DFT results

rev-vdW-DF2 run on Ti2SnPtS8 [No. 156], neutral point defect V_Ti (site 1 of 2), 36-atom cell, from the pure elements (remark: doubtful) finished: energy of formation = 7.43 eV
r2SCAN+D3(BJ) run on PtV2S6 [No. 12], free-standing 2D crystal, 1 layer finished: workfunction = 5.65 eV
DFT-LDA run on Ba2LaCu5S6 [No. 12], neutral point defect Xe_i, 42-atom cell, from the pure elements (remark: doubtful: it includes the strain energy of another functional's geometry) finished: energy of formation = 4.39 eV
r2SCAN+SOC run on SrCaPt2Al6 [No. 38] finished: D(E) averaged from about 0.4 eV below to about 0.4 eV above E_F = 0.420 states/eV per atom, excess enthalpy over a mechanical mixture of I4mm SrPtAl3 and I4mm CaPtAl3 = 2.925 meV per atom